Computed values

[r²SCAN] GePO₅H in P2₁/c: average Bader volume of Ge = 5.8 Å³, average Bader volume of H = 1.5 Å³, average Bader volume of P = 2.7 Å³, average Bader volume of O = 13.3 Å³
[r2SCAN+rVV10] La4CSe2S in P2/m: average Bader volume of La = 22.6 Å³, average Bader volume of C = 22.6 Å³, average Bader volume of Se = 32.6 Å³, average Bader volume of S = 27.5 Å³
[r²SCAN] Y12InGa6 in Im-3: average Bader volume of Y = 21.8 Å³, average Bader volume of In = 53.2 Å³, average Bader volume of Ga = 31.5 Å³
[r2SCAN+rVV10] CsAs₂Se₄ in P1̄: average Bader volume of Cs = 35.0 Å³, average Bader volume of As = 21.8 Å³, average Bader volume of Se = 30.8 Å³
[r²SCAN] IrKTeO₆ in Imma: average Bader volume of K = 22.4 Å³, average Bader volume of Ir = 11.2 Å³, average Bader volume of Te = 8.6 Å³, average Bader volume of O = 14.1 Å³
[r²SCAN] PtRuZrMg in F4̄3m: average Bader volume of Mg = 5.2 Å³, average Bader volume of Zr = 12.5 Å³, average Bader volume of Ru = 22.2 Å³, average Bader volume of Pt = 25.9 Å³
[r2SCAN+rVV10] Sn₃InTl₃S₈ in R3̄m: average Bader volume of Tl = 29.6 Å³, average Bader volume of In = 15.0 Å³, average Bader volume of Sn = 16.5 Å³, average Bader volume of S = 27.2 Å³
[r²SCAN] CuTi₂O₁₀P₂ in P2₁/c: average Bader volume of Cu = 9.9 Å³, average Bader volume of Ti = 7.2 Å³, average Bader volume of P = 2.7 Å³, average Bader volume of O = 14.6 Å³